Computed values

CdZn3O4 (space group P-4m2) (-2.25% isotropic strain within the (001) plane) was studied in r2SCAN, where its median energy of optical excitations equals 5.207 eV, its energy difference ΔE with respect to the unstrained lattice equals 3.772 meV/atom and its mean biaxial stress (tension positive) equals -2.087 GPa. TaVZr2Se8 (space group P-1) was studied in r2SCAN (remark: doubtful: it includes the strain energy of another functional's geometry), where its enthalpy of formation equals -1.22 eV per atom. LuAuSi (space group P-6m2) (+0.75% uniaxial strain along [0001]) was studied in MS0, where its calculated E_gap equals 0.00 eV. Within MACE-MPA-0+D3(BJ) (machine-learned potential), LiH3NBr (space group P21) is found to have a compression modulus of 18 GPa.